Computed values

amorphous Si$_3$N$_4$ surface bearing 4.3 F nm⁻² and 4.3 NH nm⁻², N atom (bonded to 2 C, and to Si of the surface) of intact adsorbed pyridine, surface coverage 0.86 nm⁻²
functional: PBEsol ΔSCF on r2SCAN+rVV10 geometries
remark: not checked against measurements; one small patch, and a learned potential made the glass; the surface is metastable, as it has a lower form; less sure, as electrons probably drifted into a level that the hole pulls down
N 1s chemical shift relative to N bonded to 2 C in gas-phase C5H5N: 1.13 eV

Si$_3$N$_4$ on the polar planes of GaN, N atom (bonded to 1 H at 1.02 Å and 3 Ga at 1.93 to 1.95 Å; bonded to the added H; 0.9 Å into the GaN from the interface at the N face (000-1) of GaN) at interstitial H (charge +1; 0.2 Å into the amorphous Si3N4 from the interface at the N face (000-1) of GaN) in a stack
functional: HSE06 ΔSCF
remark: atoms' shifts narrowly missed their lab check; one small model of the interface
N 1s BE shift vs. the same atom without the defect: 2.65 eV

surface-hydroxylated m-HfO$_2$($\bar{1}$11) (2.3 OH_t and 2.3 OH_br per nm²), N atom (in C8H21HfN2O; bonded to 2 C and Hf) of the adsorbed product of the step O-Hf(NEt2)3* + H2O → O-Hf(NEt2)2(OH)* + HNEt2 (earlier: Hf(NEt2)4 binds at O-H and loses NEt2 as HNEt2), surface coverage 0.76 nm⁻²
functional: r2SCAN ΔSCF on r2SCAN+rVV10 geometries
remark: not checked against measurements; the product may have lower forms
N 1s binding energy shift with respect to N bonded to 2 C and Hf in gas-phase tetrakis(diethylamido)hafnium: 0.02 eV
initial-state part of the N 1s shift (relative to N bonded to 2 C and Hf in gaseous Hf(NEt2)4): 0.72 eV

alpha-Al2O3 (space group R-3c), Ca on Al's site next to N on O's site, charge 0, atom: N with 1 O at 1.60 Å, 3 Al at 1.87 to 1.93 Å and 1 Ca at 2.21 Å, part of the defect
functional: HSE06 ΔSCF on r2SCAN geometries
remark: such values missed their lab check
N 1s BE shift referenced to the nitrogen-on-oxygen defect with charge -1: 4.33 eV

α-quartz SiO2(0001) with 9.7 geminal silanols per nm², N atom (in C11H25HfN3; bonded to H, 2 C and Hf; donating an H bond to O; N-C 1.47 to 1.48 Å, N-Hf 2.31 Å) of reacted HfCp(NMe2)3 (turned into C11H25HfN3 (with H2 from the slab, on O)), coverage 0.70 per nm²
functional: r2SCAN ΔSCF on r2SCAN+rVV10 geometries
remark: not checked against measurements; other products may be lower
core-level shift of N 1s, referenced to N bonded to 2 C and Hf in isolated HfCp(NMe2)3, mean of 3 such atoms: 2.47 eV
initial state contribution to the N 1s XPS shift relative to N bonded to 2 C and Hf in HfCp(NMe2)3 vapour, mean of 3 such atoms: 2.70 eV
final-state (screening) part of the N 1s shift relative to N bonded to 2 C and Hf in gaseous HfCp(NMe2)3, a mean over 3 such atoms: -0.23 eV

Si$_3$N$_4$ on the polar planes of Al$_{0.25}$Ga$_{0.75}$N, N atom (bonded to 4 Si at 1.75 to 1.93 Å; 2.1 Å from the defect's centre; 4.2 Å into the amorphous Si3N4 from the interface at the N face (000-1) of Al0.25Ga0.75N) at an N vacancy (charge +1; 4.0 Å into the amorphous Si3N4 from the interface at the N face (000-1) of Al0.25Ga0.75N) in a stack
functional: r2SCAN ΔSCF on HSE06 geometries
remark: atoms' shifts narrowly missed their lab check; one small model of the interface; includes this model's interface dipole
N 1s CLS vs. the mean BE in the defect-free Al$_{0.25}$Ga$_{0.75}$N interior: 1.74 eV

clean (10$\bar{1}$0) surface of GaN, N atom (bonded to 2 C and Sn, and to Ga of the surface; one of 2 alike) of intact adsorbed Sn(NMe2)4, surface coverage 1.01 nm⁻²
functional: PBEsol ΔSCF on r2SCAN+rVV10 geometries
remark: not checked against measurements
XPS chemical shift of N 1s relative to nitrogen bonded to 2 C and Sn in gaseous tetrakis(dimethylamino)tin: 0.15 eV

clean (10$\bar{1}$0) surface of AlN, N atom (in C9H17HfN2; bonded to 2 C and Hf, and to Al of the surface; one of 2 alike) of reacted HfCp(NMe2)3 (split into C9H17HfN2 (on Al and N) and C2H6N (on Al)), surface coverage 0.59 nm⁻²
functional: PBEsol ΔSCF on r2SCAN+rVV10 geometries
remark: not checked against measurements; other products may be lower
core-level shift of N 1s, referenced to N bonded to 2 C and Hf in isolated HfCp(NMe2)3, mean of 3 such atoms: 0.81 eV